Calculated properties

hybrid DFT (HSE06) predicts that In2Al2N3As [Cm] has a density of states within about 0.2 eV of the Fermi energy of 0.027 states/eV per atom.
LDA+U+SOC predicts that ErMnIr4 [F-43m] (remark: not the ground state) has a density of states within about 0.2 eV of the Fermi energy of 0.982 states/eV per atom, a maximum local spin moment of 3.893 Bohr magnetons and a highest atom-resolved orbital moment mL in absolute value of 4.952 Bohr magnetons.
DFT-PBEsol gives Ti3ZnCo2 [P4/mmm] a density of states within about 0.2 eV of the Fermi energy of 1.006 states/eV per atom, a Hill-averaged shear modulus GH of 49.53 GPa, an aggregate Young's modulus Y (VRH) of 135.2 GPa, a c11 of 217.3 GPa, a c12 of 146.2 GPa and a c13 of 143.4 GPa.
r2SCAN+rVV10 predicts that NiCo3Si4 [R3] has a density of states within about 0.2 eV of the Fermi energy of 0.381 states/eV per atom.
DFT (r2SCAN) gives MgCuO2 [Cmme] a density of states within about 0.2 eV of the Fermi energy of 0.253 states/eV per atom.
WC+SOC gives PdAuIn2 [P4/mmm] (under 10 GPa) a density of states within about 0.2 eV of the Fermi energy of 0.248 states/eV per atom and a mean Fermi velocity ⟨vF⟩ of 10.87 10⁵ m/s.
DFT (r2SCAN) predicts that ZrW3B4 [Pmm2] has a density of states within about 0.2 eV of the Fermi energy of 0.321 states/eV per atom.
DFT (LDA) predicts that Ru2Cu2Co [Immm] has a density of states within about 0.2 eV of the Fermi energy of 1.288 states/eV per atom, a spin polarisation of the electronic states near the Fermi level of -11.19 % and a maximum local spin moment of 0.810 Bohr magnetons.